Crystal; Case; Theory; Remark; Result
O interstitial defect in amorphous InGaZnO4, cooling rate = 3 K/ps; at a site where it rests at charge 0 as a peroxide ion, with O bonded to Ga at 2.06 Å, In at 2.37 Å, In at 2.44 Å, and O bonded to Ga at 1.86 Å, In at 2.44 Å; HSE06 (relaxed in HSE06); "a learned potential made the glass; not checked against measurements, and a related check on crystals missed; one site in one model; includes a lasting rearrangement of the glass"; effective correlation energy U_eff -0.96 eV
SiO2(101) (α-cristobalite, single SiOH: 4.9 nm⁻²); "C atom (in a molecule with no bond to the surface; bonded to 3 H and O) of intact adsorbed Hf(MeCp)2Me(OMe), coverage 0.61 per nm²"; r2SCAN+rVV10; -; "d(C–H) 1.09 Å; d(C–O) 1.42 Å; height z (z = 0 at the top heavy atom of the adsorbate-free surface) 2.4 Å"